Simulation summary

We ran optB86b-vdW on r²SCAN geometries on v_{Ti}-mediated Li_{Ti} diffusion in Ti2CN (I41/amd) (an ordered alloy) (remark: the same calculation in r2SCAN missed its lab check; diffusion in real samples may be far faster) and found that its activation energy of diffusion with equilibrium vacancies (against bulk Ti) is 9.69 eV.
We ran HSE06 ΔSCF on r²SCAN geometries on the niobium–oxygen complex (NbMo–OS) in 2H-MoS2 (P63/mmc) (2H polytype, at the measured lattice, charge -1, atom: Mo with 1 O at 2.07 Å and 5 S at 2.39 to 2.41 Å, 2.1 Å from the defect) (remark: such values missed their lab check, which had only other elements) and found that its core-level Mo 3d binding-energy shift (relative to the perfect crystal) is -0.27 eV.
When interstitial boron (B_{i}) diffusion in NbAl3 (I4/mmm) (in the fastest direction, nearly isotropic) is calculated with PBEsol + harmonic transition-state theory on rescaled r²SCAN geometries and vibrations (remark: not checked against measurements), the log10 of the diffusivity in m²/s (100 °C) is -35.4, the log10 of the diffusivity in m²/s (400 °C) is -22.2, the log10 of the diffusivity in m²/s (800 °C) is -16.0, the activation energy of diffusion (Arrhenius slope at 400 °C) is 2.21 eV and the log10 of the diffusion prefactor D0 in m²/s (400 °C) is -5.6.
We ran HSE06 on r²SCAN+rVV10 geometries on layered hexagonal (held flat) GaN with Mg on 8.33% of the cation sites and Zr on 8.33% of the cation sites (clamped to the wurtzite phase's (0001) plane at +2% biaxial strain, one quasi-random Ga40Mg4Zr4N48 cell) (remark: not checked against measurements) and found that its energy relative to the wurtzite film is 345.4 meV per formula unit.
We ran PBEsol ΔSCF on r²SCAN geometries on the boron–carbon complex (BN–CN) in h-BN (at the measured lattice, charge -1, atom: C with 3 B at 1.49 to 1.51 Å, part of the defect) (remark: such values missed their lab check) and found that its core-level C 1s binding-energy shift (relative to C on N's site at charge -1) is 0.82 eV.
We ran r²SCAN+rVV10//rev-vdW-DF2 on N2H4 on CH2CHCH2/Ir(211) at a precoverage of 1.8 CH2CHCH2/nm² (1.09 nm² cell) (remark: the same calculation in rev-vdW-DF2 missed its lab check on clean surfaces) and found that its adsorption energy (negative if bound) is -1.80 eV and its change in adsorption energy from the clean surface (positive if weaker) is 0.54 eV.
When a cobalt interstitial defect (Co_{i}) in HfO2 (Pca21) (in the lowest form on its migration path) is calculated with HSE06 hybrid DFT (remark: not checked against measurements), the relaxation volume (charge 0) is 8.8 Å³.
We ran HSE06 hybrid DFT on substitutional Bi on the Al site in InAl3As4 (P-43m, #215) (atomically ordered alloy) and found that its distance from the Bi atom to its nearest neighbour, As (charge +2) is 2.68 Å, its displacement of the Bi atom from the lattice site (charge +2) is 0.00 Å, its distance from the Bi atom to its nearest neighbour, As (charge +1) is 2.75 Å, its displacement of the Bi atom from the lattice site (charge +1) is 0.00 Å, its distance from the Bi atom to its nearest neighbour, As (charge 0) is 2.79 Å and its displacement of the Bi atom from the lattice site (charge 0) is 0.01 Å.
We ran rev-vdW-DF2//r²SCAN+rVV10 on the reaction InCl3(THF)* + THF(g) → InCl3(THF)2* at a top In atom (originally bonded to 5 O) on bare bixbyite In2O3(111) surface (1.78 nm² cell) (remark: not checked against measurements; a state may be metastable) and found that its reaction energy of the ligand's uptake is -0.70 eV.
When the reaction Al* + 3 F* + Zn(C2H5)2(g) → Al vacancy + AlF2(C2H5)(g) + ZnF(C2H5)(g) at a top Al atom (originally bonded to 5 F) on α-AlF3 (11-20) (1.39 nm² cell) is calculated with r²SCAN+rVV10 (remark: this method missed its lab check on which materials etch), the overall reaction energy per atom removed is 4.83 eV.
When the band of the scissor of SiH2 bonded to two O (one mode per cell) at the reacting site after the step O-SiH2(NHtBu)* + H2O → O-SiH2(OH)* + tBuNH2 (earlier: SiH2(NHtBu)2 binds at O-H and loses NHtBu as tBuNH2) on amorphous InGaZnO4 with 6.9 OH per nm² (1.2 nm² cell) is calculated with rev-vdW-DF2 (remark: not checked against measurements; one small patch, and a learned potential made the glass; the product may have lower forms), the infrared intensity (per cell, field normal to the surface) is 6.6 km/mol.
When the reaction Ti(OiPr)4 → Ti(OiPr)3* + OiPr* (dissociative adsorption) on bare α-Al2O3(0001) (1.37 nm² cell) is calculated with RPBE//r²SCAN+rVV10 (remark: not checked against measurements), the adsorption energy before reaction (negative if bound) is -1.93 eV, the reaction energy (from the separated reactants to the product) is -2.33 eV and the reaction energy (from the separated reactants to the product, at the best site found) is -2.45 eV.
When the gas-phase reaction VOCl3 + HN(CH3)2 → VO(N(CH3)2)Cl2 + HCl is calculated with ωB97M-V//ωB97X-D3(BJ) (remark: this method missed its lab check on transition metals' reaction enthalpies), the reaction enthalpy at 298 K is -23.2 kJ/mol, the Gibbs energy of reaction at 100 °C and 1 bar is -16.3 kJ/mol, the Gibbs energy of reaction at 200 °C and 1 bar is -14.3 kJ/mol, the Gibbs energy of reaction at 300 °C and 1 bar is -12.4 kJ/mol and the Gibbs energy of reaction at 400 °C and 1 bar is -10.7 kJ/mol.
When the surface step Si(CH3)3* → Si(CH3)2* + CH3* on aluminum/copper-terminated θ-CuAl2(101) is calculated with harmonic transition-state theory on r²SCAN+rVV10//rev-vdW-DF2 (remark: the same calculation in rev-vdW-DF2 missed its lab check on barriers), the log10 of the forward rate constant in s⁻¹ (200 °C) is 7.4, the log10 of the forward rate constant in s⁻¹ (300 °C) is 8.4, the log10 of the forward rate constant in s⁻¹ (400 °C) is 9.0 and the log10 of the backward rate constant in s⁻¹ (300 °C, per site at unit coverages) is 8.4.
We ran r²SCAN + T-matrix on a substitutional tantalum dopant (TaSi) in Si (charge +1, Ta relaxed off the site) (remark: not checked against measurements) and found that its lowest resonant phonon-scattering frequency (sharp or broad, from the scattering phase shifts) is 2.0 THz.
When fluorine-doped 2H-MoS2 (P63/mmc) at a doping level of 3.7×10²⁰ atoms/cm³ (1% S-site substitution) (bulk layered crystal, periodic array of neutral dopants, at the undoped r2SCAN+rVV10 lattice, site symmetry m, no spin-orbit coupling) is calculated with LAK on r²SCAN+rVV10 geometries (remark: not checked against measurements; another form is close in energy, and other methods may prefer it; other states lie between the host-like edges), the calculated change in the band gap on doping (between the host-like band edges) is -0.004 eV.
We ran ωB97M-V with measured sublimation enthalpies and rev-vdW-DF2's formation energy of the solid on the reaction 5 AlH3(N(CH3)3)(g) + 2 NiCp(NO)(g) → Ni2Al3(s) + 2 AlCp(g) + 5 N(CH3)3(g) + 5/2 H2(g) + 2 NH3(g) + 2 H2O(g) (remark: this method missed its lab check) and found that its reaction enthalpy at 298 K is -10.31 eV.
When interstitial W in MgAl2O4 spinel (Fd-3m) is calculated with HSE06 hybrid DFT (remark: a lower state may be missing; spin-orbit coupling matters here, and is left out; less sure for a partly filled d or f shell; the host's gap may be too narrow; this method missed its lab check), the transition level above valence band (+4/+3) is 2.71 eV, the transition level below conduction band (+4/+3) is 4.47 eV, the transition level above valence band (+3/+2) is 4.71 eV, the transition level below conduction band (+3/+2) is 2.47 eV, the transition level above valence band (0/-1) is 6.40 eV and the transition level below conduction band (0/-1) is 0.78 eV.
We ran r²SCAN+rVV10 on a parallel bilayer of H-WTe2 on HfS2 in AbC AbA stacking (sites lettered from the bottom, anions in capitals, strained to a common lattice) (remark: not checked against measurements; rough, as the gap is nearly or fully closed) and found that its valence band maximum relative to the vacuum above (at K) is -4.925 eV, its share of the valence band maximum on layer 1 from the bottom is 0.00 %, its share of the valence band maximum on layer 2 from the bottom is 100 %, its conduction band minimum relative to the vacuum above (at M) is -4.904 eV, its share of the conduction band minimum on layer 1 from the bottom is 98 % and its share of the conduction band minimum on layer 2 from the bottom is 2 %.
We ran optB86b-vdW on the PtS2/Ga2Te3 heterobilayer with polar α-In2Se3-type Ga2Te3 (2×2 on √3×√3 cells, rotated by 30°, the polar layer strained to fit, the polar layer's dipole away from PtS2, which lies on its sixfold side) (remark: not checked against measurements; rough, as the gap is nearly or fully closed) and found that its valence band maximum relative to the vacuum above is -5.433 eV and its conduction band minimum relative to the vacuum above is -5.321 eV.
We ran r²SCAN ΔSCF on an O atom (neighbours Ga at 1.97 Å (which has 4 O), Zn at 2.00 Å (5 O), Ga at 2.04 Å (5 O), In at 2.16 Å (6 O); H at 2.25 Å; 2.25 Å from the defect) at interstitial H (charge -1; as H on metal; nearest metals Ga at 1.6 Å, Ga at 1.8 Å, Zn at 2.8 Å, Ga at 3.1 Å and In at 3.2 Å) in amorphous In-Ga-Zn oxide (In:Ga:Zn = 1:4:1) (remark: not checked against measurements; a learned potential made the glass; usually not the lowest form at this charge; without the cell's charged background, about 0.2 eV higher per unit of positive charge) and found that its core-level O 1s binding-energy shift (relative to its element's mean in the defect-free film) is -0.35 eV.
We ran rev-vdW-DF2//r²SCAN+rVV10 on the removal of one surface atom as TiI4(g) on TiN(100) + 5.6 I/nm² (adsorbed on the bare surface) (0.71 nm² cell) (remark: not checked against measurements; an upper bound) and found that its removal energy (at the easiest site found, with any ligands taken from the surface) is 5.54 eV.
When gaseous Ga(NHMe)3 (name: tris(methylamido)gallium) is calculated with binary-encounter-Bethe (BEB) theory on G0W0 levels//ωB97X-D3(BJ) (remark: not checked against measurements), the total electron-impact ionization cross section at 10 eV is 0.559 Å², the total electron-impact ionization cross section at 12 eV is 1.51 Å², the total electron-impact ionization cross section at 15 eV is 3.40 Å², the total electron-impact ionization cross section at 20 eV is 7.75 Å², the total electron-impact ionization cross section at 30 eV is 14.0 Å² and the total electron-impact ionization cross section at 50 eV is 19.2 Å².
We ran DFT (PBEsol) on the P21/c monoclinic phase of ZrO2 with Nd dopants at 6.25% of cation sites and charge-neutralizing O vacancies at 1.56% of sites (clamped to the polar phase's (001) plane at 0% biaxial strain, in its own lowest orientation, one quasi-random Zr30Nd2O63 cell) (remark: not checked against measurements) and found that its mean static permittivity (at fixed strain) is 20.9, its static permittivity normal to the film (at fixed strain, with its long axis along the film's normal and its twofold axis in the film's plane) is 17.4, its mean optical permittivity is 5.28, its lowest principal static permittivity (at fixed strain) is 17.2, its middle principal static permittivity (at fixed strain) is 22.3 and its highest principal static permittivity (at fixed strain) is 23.2.